Simulation summary

1. KLaTi2O6 (Pmm2), +5.4% shear strain between [001] and [010]: DFT-PBEsol average nearest-neighbor distance 2.078 Å, shortest O nearest-neighbour distance 1.903 Å, maximum first-shell bond length around oxygen 2.010 Å
2. WMo3S4Te4 (P3m1): rVV10 atomic volume 22.2 A^3/atom
3. cubic Mn₂Co₂OF₆ (Fd-3m): PBE+U cell length a 10.25 Å
4. natrite (Na₂CO₃), (001)-plane biaxial strain: -1.5%: mBJ CBM effective mass 2.98 m_e
5. cubic RbCdF3 (Pm-3m): DFT-PBEsol calculated direct gap Eg,dir 4.658 eV
6. tetragonal SiO₂ (I4₁/amd): DFT-PBEsol wavenumber of the lowest-lying optical phonon at the Brillouin zone centre (negative if imaginary) 336.1 cm-1, average high-frequency dielectric constant 3.256, isotropically averaged refractive index n(λ → ∞) 1.804, extraordinary minus ordinary refractive index 0.019 [measured: SiO2 (amorphous): refractive index 1.46 (infrared); SiO2 (phase not stated): electronic permittivity 2.3 (square of refractive index); SiO2 (quartz, P3121): size of the birefringence 0.009 (approximate value)]
7. hexagonal Zr₃W₂Si₃ (P6₃/mcm): DFT-PBE formation energy per atom -0.65 eV/atom
8. Sr2ZrRuO6 (I4/m), +1.2% biaxial strain in the (001) plane: DFT-r2SCAN near-Fermi-level density of states (DOS, window half-width ≈ 0.2 eV) 0.281 states/eV per atom, spin polarization ratio near the Fermi energy -100 %, highest spin magnetic moment among all atomic sites 1.465 μ_B, ΔE vs. the undeformed cell 3.352 meV per atom, average in-plane stress (σxx + σyy)/2 (tensile > 0) 3.748 GPa
9. orthorhombic CsCNS (Pnma), under +3.6% shear between [010] and [001]: DFT-PBEsol static εr 6.0
10. monoclinic Ti₃Nb₂Cr₃N₈ (Pm), (010)-plane biaxial strain: +2.4%: SevenNet-0 (machine-learned potential) ΔE vs. the undeformed cell 1.912 meV per atom, average in-plane stress (σxx + σyy)/2 (tensile > 0) 3.363 GPa
11. Sn2PtS4Se2, sheet: DFT-PBE wavenumber of the lowest-lying optical phonon at the Brillouin zone centre (negative if imaginary) 53.91 cm-1
12. BiSb₃Te₆, two-dimensional structure, under an in-plane biaxial strain of +2%: DFT-PBEsol electron affinity (EA) 4.65 eV
13. NiPtCu6 (Fm-3m): EAM (force field) B0 153 GPa
14. orthorhombic InSn (Cmme): revPBE atomic volume 28.7 A^3/atom
15. trigonal In₂HfZrSi₂ (P-3m1): DFT-PBE formation energy per atom 0.02 eV/atom
16. trigonal NbSi₄C₅ (P3m1): DFT-r2SCAN formation energy per atom -0.16 eV/atom
17. trigonal CdSiAs₂ (P3m1), pressurized to 2 GPa: DFT-PBEsol near-Fermi-level density of states (DOS, window half-width ≈ 0.2 eV) 0.354 states/eV per atom, mean carrier speed at the Fermi energy 4.337 10⁵ m/s
18. Ge2Sb2S5 (Cm): PET-OMAD-S (machine-learned potential) atomic volume 22.5 A^3/atom
19. hexagonal In₂GaAlS₆ (P-6m2): SevenNet-0 (machine-learned potential) G_VRH 19.61 GPa, VRH-averaged elastic modulus E 53.90 GPa, elastic stiffness constant C11 92.55 GPa, elastic stiffness constant C12 71.64 GPa, elastic stiffness constant C13 52.12 GPa, elastic stiffness constant C33 108.0 GPa
20. cubic Li₂AuGe (F-43m), ε = +1.6% along [001], all other strain components zero: DFT-PBEsol calculated energy band gap 0.00 eV
21. tetragonal Sr₂MnCoO₆ (P4/mmm): SevenNet-l3i5 (machine-learned potential) atomic volume 11.7 A^3/atom
22. tetragonal Ba₂TiRuO₆ (P4/mmm), with the lattice vectors of Sr₂TiRuO₆: r2SCAN+rVV10 (remark: doubtful) total magnetic moment per atom 0.20 Bohr magnetons per atom
23. rhombohedral Ti₃VO₆ (R3), +1.5% [11-20] uniaxial strain: DFT-PBEsol atomic volume 10.1 A^3/atom
24. trigonal Te, -1.2% [1-100] uniaxial strain: DFT-PBE (remark: doubtful: the gap is so narrow that the bands may be crossed or inverted) calculated direct gap Eg,dir 0.160 eV [measured: unstrained Te (hexagonal, P3121): band gap 0.33 eV]